First-principles data

Formula  Space group  Case  Theory  Remark  Result
hexagonal Zr3InN2  P63/mmc  at 16 GPa  r2SCAN meta-GGA  -  density of states N(E) averaged over approximately EF ± 0.4 eV 0.437 states/eV per atom
triclinic Y3LuS4Te2  P1  Cm order  DFT (PBEsol)  -  mean atomic volume 28.7 Å³/atom
tetragonal Pt7Ni  I4/mmm  -  DFT (PBEsol)  not the ground state  calculated band gap 0.00 eV
rhombohedral CAtN  R3m  -  r2SCAN+D3(BJ)+SOC  -  directionally averaged hole effective mass (harmonic mean) 0.759 m_0
trigonal BaLuP2O8  P-3m1  -1% biaxial strain in the (0001) plane  DFT (PBEsol)  -  density of states N(E) averaged over approximately EF ± 0.4 eV 0.748 states/eV per atom; ΔE vs. the undeformed cell 1.399 meV per atom; mean in-plane normal stress in the tension-positive convention -1.499 GPa
tetragonal CdHgMgTe3  I4mm  at 1 GPa  HSE06 hybrid DFT  -  calculated band gap 0.00 eV
monoclinic CoAg  P21/m  -  DFT (PBEsol)  -  total magnetic moment per atom 0.85 Bohr magnetons per atom
rhombohedral Al7As3Sb4  R3  -  r2SCAN meta-GGA  -  directionally averaged hole effective mass (harmonic mean) 0.236 m_0